the gas-phase dissociative electron attachment e⁻ + Se(NMe2)(OH) → Se(NMe2)⁻ + OH was studied in PBE0-D3(BJ)//ωB97X-D3(BJ) (remark: not checked against measurements), where its thermodynamic threshold (T = 0 K) equals 1.18 eV.